a free-standing (010) film of 6 cation layers cut from monoclinic (P21/c) Hf0.5Zr0.5O2 (Hf and Zr in alternate planes, at -3% biaxial strain, bare) was studied in HSE06 on r2SCAN+rVV10 geometries (remark: not checked against measurements; the k-mesh can miss a band edge), where its ionization energy of the surface with the higher vacuum level equals 9.21 eV, its IP (surface with the lower vacuum level) equals 9.17 eV, its higher-vacuum-level-side electron affinity equals 3.97 eV, its depth of the conduction band minimum below the lower of the two surface vacuum levels equals 3.93 eV and its calculated band gap (counting any surface states) equals 5.24 eV. a free-standing (100) film of 6 cation layers cut from monoclinic (P21/c) ZrO2 (with 1 × (3 O replaced by 2 N) on each face per 28 Å² cell) was studied in one-shot HSE06 on r2SCAN+rVV10 orbitals and geometries (remark: not checked against measurements; the k-mesh can miss a band edge), where its ionisation potential averaged over the two faces equals 6.21 eV, its mean electron affinity of the two faces equals 2.29 eV and its calculated band gap (counting any surface states) equals 3.92 eV. an unsupported 8-cation-layer HfO2 (100) slab cleaved from the tetragonal P42/nmc phase (planes indexed in a 3.6 × 3.6 × 5.2 Å lattice, strained by +1.5% along both in-plane axes, bare surfaces) was studied in r2SCAN+rVV10 (remark: not checked against measurements; the film left that phase as it relaxed, and what it became depends on the search; the k-mesh can miss a band edge), where its ionisation potential averaged over the two faces equals 6.05 eV, its mean electron affinity of the two faces equals 1.68 eV and its calculated band gap (counting any surface states) equals 4.37 eV.